First-principles data

CCSD(T)//ωB97X-D3(BJ) gives the gas-phase reaction e + WClBr2 → WClBr + Br⁺ + 2e (remark: not checked against measurements; a ground state's spin is unsure) a thermodynamic threshold (T = 0 K) of 15.41 eV.
r2SCAN with a full core hole predicts that an O atom (of a hydroxyl; neighbours Zn at 1.97 Å (which has 4 O), Zn at 2.02 Å (4 O), In at 2.24 Å (6 O); H at 1.006 Å; 1.01 Å from the defect) at interstitial H (charge +1; as a hydroxyl; nearest metals Zn at 2.2 Å, Ga at 2.4 Å, Zn at 2.4 Å, In at 2.6 Å and In at 2.8 Å) in amorphous In-Ga-Zn-O (In:Ga:Zn = 2:1:1) (1 eV broadening, energy scale calibrated to ZnO's measured peak) (remark: not checked against measurements; a learned potential made the glass) has a cross-section at the top of the only O K-edge NEXAFS peak of 1.62 Mb.
r2SCAN+rVV10//rev-vdW-DF2 gives the reaction Al(CH3CH(CH2)CH3)2(N(CH3)2)* → Al(CH3CH(CH2)CH3)2* + N(CH3)2* on Al-terminated Al3Ta(110) (remark: the same calculation in rev-vdW-DF2 missed its lab check) an activation energy from the adsorbed reactant of 0.81 eV and an apparent activation barrier, referenced to the gas-phase reactant of -1.47 eV.
r2SCAN + T-matrix and Boltzmann transport gives the Ti_Al defect in wurtzite aluminum nitride [P6_3mc, hexagonal] (charge +1, no free-carrier scattering, 1e20 defects/cm³, averaged over directions) (remark: this method missed its lab check on dopants that give free carriers; the defect's scattering is probably a little low) a κ_lat at 300 K with the defect modeled as a pure force-constant perturbation of 288 W m⁻¹ K⁻¹.